compound, case, theory, Si–B distance to the leaving group [Å], magnitude of the imaginary vibrational frequency [cm-1], Si···O distance for the bond being formed [Å], angle between the incoming and leaving groups at the reaction center [deg]
transition state in the aqueous oxidation of the Si-B bond of SiH2(OH)-BH3⁻ (a cluster model of boron-doped silicon) by H2O2 with NH3, "3 further explicit waters, etchant at 1 mol/L, its parts already together, one-step oxidation; at this point: Si-O forms, B-O forms, Si-B breaks and O-O breaks", B3LYP-D4/C-PCM, 2.089, 552, 1.813, 81